First-principles data

[r²SCAN+rVV10] cubic NaBa4Ta3O12 (Im-3m): mean atomic volume = 14 Å³/atom
[PET-OMAD-S (machine-learned potential)] monoclinic ordered Sc2S0.5Se2.5 (C2/m), [100] axis strained uniaxially by +2.4%: mean atomic volume = 23 Å³/atom